Simulation summary

compound	space group	case	method	remark	harmonic average of the effective mass of holes over crystal directions [mₑ]
CdHg2Zn2S5	Imm2	-1.5% biaxial strain in the (010) plane	mBJ	-	0.582
LaPO4	Cmcm	-	LDA	-	1.711
monoclinic InSc₄Y₃N₈	Pm	-	GGA-PBE	-	0.439
monoclinic PbBaN₂C₂S₂Cl₂	Pm	-1.6% uniaxial strain along [010]	WC	doubtful	0.929
monoclinic lanthanum pyrosilicate	P2₁/m	-	r2SCAN+D3(BJ)-ATM	-	1.827
monoclinic VTa₃O₁₀	Pm	at 3 GPa	WC	-	2.127
BaSnHfTiO6	F-43m	-	RPBE	-	0.903
Sn2PtS3Se3	-	sheet	GGA-PBE	-	0.420
rhombohedral Cu₅AuCl₆	R3	-	LDA	doubtful: it relaxed to a cell whose proportions differ from the given one's by over 8%	1.647
rhombohedral LiNaAs₂F₁₂	R-3m	-	GGA-PBEsol	doubtful	4.819
orthorhombic ordered Zr₀.₂₅Ti₀.₇₅O₂	C222	+1% uniaxial strain along [010]	r2SCAN+rVV10	doubtful	2.500
orthorhombic ordered MoSe₁.₅Te₀.₅	Imm2	-1.5% biaxial strain in the (010) plane	LDA	-	0.858